First-principles data

monoclinic ZrSnS₂Te₂ [No. 6], atomically thin sheet, 1 layer
functional: HSE06+D3(BJ)
remark: doubtful
workfunction: 5.6 eV

rhombohedral Ca₂Pd₆Si [No. 166], (0001) slab, 20.2 Å film
functional: DFT-PBEsol
workfunction: 4.6 eV